Calculated properties

PtF4 (Cmce) by r2SCAN+rVV10 shifted to the HSE06 gap => RI at 589 nm (along a) 2.85, index of refraction for b-polarized light (589 nm) 2.10, refractive index n_c at 589 nm 2.63
Sc6MnZn5 (#71) by r²SCAN => average spin moment per Mn atom including induced moments 2.93 μB